When Zn₂Ge₂AsP₃ (C2) (temperature: 300, bands: hse06, doping: 19) is calculated with Boltzmann transport with scattering in proportion to the density of states (r²SCAN's bands fitted to HSE06's, with spin-orbit coupling), the Seebeck coefficient at room temperature and an electron concentration of 10¹⁹ cm⁻³ (scattering rate proportional to the DOS) is -243 μV K⁻¹ and the Seebeck coefficient α at n_h = 10¹⁹ cm⁻³ and T = 300 K with relaxation time τ ∝ 1/DOS is 149 μV K⁻¹.